formula, system, functional, greatest force pulling the H back [eV/Å], rise of the H at the greatest force [Å], angle of its flight from the normal (as the H comes clear) [degrees], kinetic energy of its lateral motion (as the H comes clear) [eV], kinetic energy of the slab (as the H comes clear) [eV], largest displacement in the slab (as the H comes clear) [Å]
"Ge(110), with one H on each top Ge atom", "recoil ejection of H from the surface, kick along the outward normal to the H atom, which has 1 H-Ge bond to the surface and is outermost, 1.36 nm² cell at 0 K, one trajectory after a recoil of 3.397 eV", r2SCAN molecular dynamics, 2.49, 0.62, 37, 0.12, 0.02, 0.03